Computed values

At the r2SCAN level, an O atom (bonded to 1 In and 2 Zn; 2.77 Å from the defect) at interstitial H (charge -1; as H on metal; nearest metals Zn at 1.8 Å, Zn at 2.0 Å, Ga at 2.0 Å, Ga at 2.8 Å and Zn at 3.1 Å) in a-InGaZnO4 obtained at a quenching rate of 3 K ps⁻¹ (remark: such values missed their lab check; a learned potential made the glass; usually not the lowest form at this charge) shows a NQCC C_Q for ¹⁷O of 1.30 MHz and a quadrupole asymmetry parameter η of 0.76.